DFT results

InGa4As4P (No. 82); PET-OMat-S+D3(BJ) (machine-learned potential); elastic stiffness coefficient c44: 49.09 GPa; maximum zone-centre phonon frequency ω_max of the modelled cell: 343.4 1/cm; mixing enthalpy with respect to I-4 InGa4As5 and I-4 InGa4P5: 2.441 meV atom⁻¹; polycrystalline Poisson's ratio ν (Hill average): 0.261; empirically predicted hardness H_V: 5.562 GPa; longitudinal sound velocity v_l (polycrystalline): 4.702 km s⁻¹